DFT results

According to MVS, IrPdSi2 [Pmc21] has a DOS near E_F (about ±0.2 eV) of 0.179 states/eV per atom. According to r2SCAN, the (110) surface of CuInSn [F-43m] (8.9 Å film) (remark: doubtful) has a DOS near E_F (about ±0.2 eV) of 0.294 states/eV per atom.